Within PET-OMAD-S (machine-learned potential), a neutral vacant Bi site (Va_Bi) (site 2 of 2) in AsBi3Sc4 (#65) (vs. pure elements, 32 atoms/cell) is found to have a ΔEf of 2.7 eV.
The (110) surface of Pd2GeSi (P4mm) (4.8 Å film) was studied in HSE06, where its work function equals 4.8 eV.
A neutral Cu antisite on the Ge site (Cu_Ge) (site 1 of 3) in Cu3GaGe4La2 (#115) (vs. pure elements, 30 atoms/cell) was studied in PET-MAD-S 1.6 (machine-learned potential), where its ΔEf equals 0.5 eV.
Within PBEsol, Mg substituting for Si in FeB-type TiSi (Pnma) (12.5% Mg) is found to have an electronic DOS in a window of about ±0.4 eV centered on the Fermi energy of 0.548 states/eV per atom.
Within PBEsol, Ag3Cu3NiZn (#38) is found to have an enthalpy of formation of 0.1 eV/atom.
Within HSE06, Ga substituting for B (Ga_B) in B4BaPt4 (#87) (substituted fraction x = 1/12) is found to have a substitution energy E_sub of 0.1 eV.
A (1 0 0) slab of Cs3O2S2V (#44) (9.8 Å slab) was studied in r2SCAN (remark: doubtful: the cells may differ in a second way, such as a distortion that only some of them made, so their differences needn't come from the stated change), where its surface energy γ equals 0.1 J/m².
Within rev-vdW-DF2, kermesite (antimony oxysulfide) is found to have an electron effective mass m* of 0.37 m_0.
Within HISS, a (11-20) slab of Al3Cu2Rh (#164) (6.3 Å slab) is found to have an electronic DOS in a window of about ±0.2 eV centered on the Fermi energy of 0.300 states/eV per atom.
Within r2SCAN+D3(BJ), the (110) surface of K3NbSe2Te2 (Fmm2) (8.1 Å film) is found to have an ionisation energy of 5.4 eV.
Au3Ga4SbSr2 (#21) was studied in MS0, where its electronic DOS in a window of about ±0.4 eV centered on the Fermi energy equals 0.360 states/eV per atom.
Within HSE06, a (0 0 1) slab of ferberite (ferrous tungstate) (#13) (7.4 Å slab) is found to have a CBM depth below vacuum of 4.7 eV.